Computed values

## low quartz (silica), pair made of carbon replacing silicon and carbon replacing silicon, charge +1, C1 symmetry, atom: the defect's C with the shorter distance to its nearest O, with 3 O as neighbours
r2SCAN results
maximum eigenvalue of the atom's 3×3 on-site Hessian block (all other atoms frozen): 94.6 eV/Å²
intermediate principal value of the onsite force-constant tensor Φ<sub>ii</sub> (all other atoms clamped): 51.3 eV/Å²
on-site IFC (softest axis, other atoms fixed): 21.2 eV/Å²

## 4H-silicon carbide (space group P6<sub>3</sub>mc), pair made of a carbon antisite on the silicon site and boron replacing silicon, 4H polytype, charge +1, C1 symmetry, atom: the defect's B, with 3 C as neighbours
r2SCAN results
remark: the structure may be metastable in r2SCAN; the structure changed as it relaxed; further local modes may be missing
maximum eigenvalue of the atom's 3×3 on-site Hessian block (all other atoms frozen): 23.1 eV/Å²
intermediate principal value of the onsite force-constant tensor Φ<sub>ii</sub> (all other atoms clamped): 22.7 eV/Å²
on-site IFC (softest axis, other atoms fixed): 14.2 eV/Å²

## β-Si3N4 (space group P63/m), interstitial N, charge +2, Cs symmetry, atom: the defect's N, with 1 N and 1 Si as neighbours
r2SCAN results
maximum eigenvalue of the atom's 3×3 on-site Hessian block (all other atoms frozen): 114.9 eV/Å²
intermediate principal value of the onsite force-constant tensor Φ<sub>ii</sub> (all other atoms clamped): 5.85 eV/Å²
on-site IFC (softest axis, other atoms fixed): 5.55 eV/Å²

## c-silicon, pair made of a tellurium substitutional and a carbon substitutional, charge +1, C3v symmetry, atom: the defect's C, with 3 Si as neighbours
r2SCAN results
maximum eigenvalue of the atom's 3×3 on-site Hessian block (all other atoms frozen): 18.5 eV/Å²
intermediate principal value of the onsite force-constant tensor Φ<sub>ii</sub> (all other atoms clamped): 18.2 eV/Å²
on-site IFC (softest axis, other atoms fixed): 5.15 eV/Å²

## monoclinic HfO2 (space group P21/c), S on O's site next to interstitial H, charge +1, at a 3-fold site of O, C1 symmetry, atom: the defect's H, with 1 O and 1 Hf as neighbours
r2SCAN results
maximum eigenvalue of the atom's 3×3 on-site Hessian block (all other atoms frozen): 44.3 eV/Å²
intermediate principal value of the onsite force-constant tensor Φ<sub>ii</sub> (all other atoms clamped): 2.79 eV/Å²
on-site IFC (softest axis, other atoms fixed): 2.12 eV/Å²
ΔZPE (H − D, harmonic approximation): 90 meV